| compound | space group | case | functional | result |
|---|---|---|---|---|
| InVC$_{2}$ | P6$_{3}$mc | (10$\bar{1}$0) surface, 14.8 Å film | PET-OMat-S (machine-learned potential) | surface energy γ 1.4 J/m² |
| Sn$_{2}$GeSe$_{6}$ | C2/m | freestanding sheet, 1 layer | PBE+D3(BJ) | harmonic mean of the directional hole effective masses 0.383 m0 |